First-principles data

## tetragonal intermetallic LaSc₃Zn₂ in P4/mmm, no. 123
DFT-r2SCAN results
bare plasma frequency ω_pl: 3.61 eV
rms electron group velocity at E_F: 4.16 ×10⁵ m/s
electrical resistivity times electron MFP: 16.5 ×10⁻¹⁶ Ω m²
ħω_p,min: 1.48 eV
highest plasma frequency ω_p in any direction: 4.29 eV
ρλ product along the best axis: 12.0 ×10⁻¹⁶ Ω m²

## monoclinic intermetallic Ca₄CuIn in C2/c, no. 15
DFT-r2SCAN results
ρλ figure of merit along the worst transport axis: 34.8 ×10⁻¹⁶ Ω m²

## hexagonal zirconium manganese silicide Zr₆MnSi₂ in P6̄2m, no. 189
DFT-r2SCAN results
magnetization M: 0.24 μB per atom

## CaYCu4Si4 in P4/mmm
DFT-r2SCAN results
unscreened Drude plasma frequency ħω_p: 5.00 eV
lowest of the three principal unscreened plasma energies: 4.76 eV
lowest plasmon frequency: 16.39 eV
fraction of incident sunlight absorbed by an opaque specimen: 45 %
T_vis of a 10 nm film: 31 %
width of the photon-energy range with hyperbolic dispersion: 0.00 eV